{"compound": "Fe₄MnHf₅", "space_group": "P4/mmm", "method": "DFT (r2SCAN)", "minimum Hf–Fe interatomic distance [Å]": 2.70, "minimum Hf–Mn interatomic distance [Å]": 2.81}
{"compound": "GaZnZr₆", "space_group": "Pm3̄", "method": "DFT (r2SCAN)", "first-neighbor distance r(Zr–Zr) [Å]": 2.74, "minimum Zr–Ga interatomic distance [Å]": 3.07, "minimum Zr–Zn interatomic distance [Å]": 3.07}
{"compound": "Fe₄ErGe₂", "space_group": "P4₂/mnm", "method": "DFT (r2SCAN)", "minimum Fe–Ge interatomic distance [Å]": 2.43, "minimum Er–Ge interatomic distance [Å]": 2.94}
{"compound": "C₆H₂₁Cl₃N₂", "space_group": "P2₁", "method": "r2SCAN+rVV10", "minimum H–N interatomic distance [Å]": 1.05, "minimum C–H interatomic distance [Å]": 1.09, "minimum H–Cl interatomic distance [Å]": 1.48}
{"compound": "MnRbS₂", "space_group": "Fddd", "method": "r2SCAN+rVV10", "minimum Mn–S interatomic distance [Å]": 2.18, "minimum Rb–S interatomic distance [Å]": 3.40}
{"compound": "Ti₂Cr₃La₃Ba₂O₁₅", "space_group": "Cmmm", "method": "r2SCAN+U", "minimum Ti–O interatomic distance [Å]": 1.94, "minimum Cr–O interatomic distance [Å]": 1.95, "minimum La–O interatomic distance [Å]": 2.62, "minimum Ba–O interatomic distance [Å]": 2.79}
{"compound": "alpha-cristobalite SiO₂", "space_group": "P4₁2₁2", "method": "DFT (r2SCAN)", "minimum Si–O interatomic distance [Å]": 1.61}
{"compound": "cubic perovskite MgNaF₃", "method": "DFT (r2SCAN)", "minimum Mg–F interatomic distance [Å]": 1.94, "minimum Na–F interatomic distance [Å]": 2.75}